Calculated properties

GGA-PBEsol run on PbSiGe10 (space group P1, triclinic) finished: ΔH_mix relative to PbGe5 (P21) and SiGe5 (P21) = 14.57 meV atom⁻¹